Task: estimate the r2SCAN result for GdIn3Ga8F36 [P3].
Answer: compression modulus 38 GPa